Calculated properties

1. tetragonal Al3TiRh4 in No. 123: r²SCAN lowest Γ-point phonon frequency excluding acoustic modes (imaginary reported as negative) 133.3 1/cm
2. tetragonal SrBaSi in No. 131: LDA lowest Γ-point phonon frequency excluding acoustic modes (imaginary reported as negative) 16.00 1/cm
3. tetragonal SrRu2Si2 in No. 139: HSE06 lowest Γ-point phonon frequency excluding acoustic modes (imaginary reported as negative) 123.0 1/cm
4. wurtz-kesterite Ag2ZnSiS4, +1.5% biaxial strain in the (010) plane: PBEsol lowest Γ-point phonon frequency excluding acoustic modes (imaginary reported as negative) 34.29 1/cm, mean high-frequency relative permittivity 6.799, long-wavelength refractive index n∞ averaged over polarisation directions 2.607
5. AgAcPH in P4/nmm: r²SCAN lowest Γ-point phonon frequency excluding acoustic modes (imaginary reported as negative) 62.75 1/cm
6. trigonal TaV3Ge2C2 in No. 156: PBEsol lowest Γ-point phonon frequency excluding acoustic modes (imaginary reported as negative) 97.38 1/cm, ρab (phonon-limited, 300 K) 21.26 μΩ cm, ρph(300 K) along c 39.80 μΩ cm, electron-phonon coupling strength λ 0.417, mean free path of electrons at 300 K 5.190 nm
7. tetragonal Ag2TeI4 in No. 87, +1.6% biaxial strain in the (100) plane, other dimensions held: MACE-MPA-0 (machine-learned potential) lowest Γ-point phonon frequency excluding acoustic modes (imaginary reported as negative) 30.24 1/cm
8. NaAlSbH in P63mc, on the lattice of NaAlAsH: PBEsol lowest Γ-point phonon frequency excluding acoustic modes (imaginary reported as negative) 58.97 1/cm